r²SCAN ΔSCF run on amorphous mixed oxide of indium, gallium and zinc in the atomic proportions 4:2:3, O atom (of those within 4 Å) whose 1s level changes most at an O vacancy (charge +2) (remark: not checked against measurements; a learned potential made the glass; without the cell's charged background, about 0.2 eV higher per unit of positive charge; some sites aren't minima in HSE06; some sites include a lasting rearrangement of the glass) finished: O 1s ⟨ΔE_b⟩ over 24 sites (zero at the mean O binding energy of the film without defects) = 0.43 eV, minimum ΔE_B(O 1s) over 24 sites, referenced to the mean for O in the defect-free film = -0.97 eV, highest O 1s core-level shift among 24 sites, relative to the mean O 1s binding energy of the defect-free film = 1.48 eV, O 1s ⟨ΔE_b⟩ over the 5 sites with bonds to 2 In, 1 Ga and 1 Zn (zero at the mean O binding energy of the film without defects) = 0.67 eV, average O 1s binding energy shift of the 3 O atoms coordinated by 3 In, with respect to the O average in the defect-free film = -0.03 eV
a mean-field microkinetic model on optB88-vdW//rev-vdW-DF2 (worse than guessing on published processes) run on thermal ALD of Ni2Al3 on Al-terminated Ni2Al3(10-11) from Ni(iPr-amd)2, then AlH3(N(CH3)3), doses: 10 Pa for 2 s then 100 Pa for 10 s, with 5 s purges, iPr-amd: N,N'-diisopropylacetamidinate (remark: this model missed its lab check; the precursor already loosens a ligand as it lands; the model has no sink for the precursor's carbon, so any that stays limits growth; saturation is unsure, as dense layers rebuild the surface; the cycles deposit an excess of the co-reactant's metal, off the film's composition, with solid AlN favoured; the co-reactant alone keeps depositing its own metal; not yet steady) finished: net GPC (Al, 200 °C) = 97000 atoms/nm², net GPC (Ni, 200 °C) = 1.1 atoms/nm²
rev-vdW-DF2 run on reaction HCOOH* → HCOO* + H* on Ru(0001) precovered with 1.3 hfac per nm², 1.59 nm² cell, hfac: hexafluoroacetylacetonate (remark: this method missed its lab check on clean surfaces' barriers; any barrier to entering the layer is left out) finished: apparent activation energy relative to the gas-phase reactant = -0.60 eV
LDA on rescaled PBEsol geometries run on (465) platinum surface (Fm-3m), non-reconstructed, misoriented from the (111) plane (remark: not checked against measurements) finished: vacuum work function = 5.91 eV; vs measured: Pt (Fm-3m): work function = 5.7 eV